Q: What does RPBE//rev-vdW-DF2 give for OH decomposition (OH* → H* + O*) over I-modified Ru(0001) with 5.9 I adatoms per nm² (A = 1.02 nm²) (remark: not checked against measurements)?
A: The ΔE_rxn (species adsorbed separately) is -0.04 eV.

Task: estimate the optB88-vdW//rev-vdW-DF2 result for the surface reaction MoO(ads) → Mo(ads) + O(ads) on Mo(111) (remark: this method puts whole depositions too far uphill).
Answer: ΔE_rxn (species adsorbed separately) 0.21 eV

Q: What does HSE06-D3(BJ)//r2SCAN+rVV10 give for the reaction [C4H12NSi]* + Ru(C6H6)(chd) → [C4H12NSi]Ru(C6H6)* + chd (Ru(C6H6)(chd) = (benzene)(1,3-cyclohexadiene)ruthenium) at a full inhibitor layer of bis(dimethylamino)dimethylsilane (bound by SiMe2(NMe2)2 + H* → SiC4H12N* + C2H7N; 2.1 per nm²), less one molecule per cell, on a-SiO₂ with an OH site density of 4.1 sites/nm² (supercell area of 1.45 nm²) (remark: not checked against measurements; one patch of a glass that a learned potential made; the reference layer relaxed to a lower form; the slab has a lower form)?
A: The overall reaction energy, separated reactants to separated products is 2.20 eV.